Simulation summary

- bare TiC(100) versus methylated amorphous SiO2 (a model of SiOCH), with 2.8 Si-CH3 and 1.4 OH per nm², initial uptake of tricarbonyl(2,3-dimethylbutadiene)ruthenium with no inhibitor, precursor at 10 Pa: transition-state theory on r2SCAN+rVV10 (no better than guessing on published processes) (remark: this method missed its lab check on sticking probabilities; first steps on ideal surfaces, not a film's selectivity; one patch of a glass that a learned potential made; the slab may have a lower form; this approach missed its lab check on selectivity; uptake on SiOCH may be too low; uptake on TiC(100) may be too high) log₁₀ of the uptake-rate ratio of TiC(100) to SiOCH at 150 °C 13.3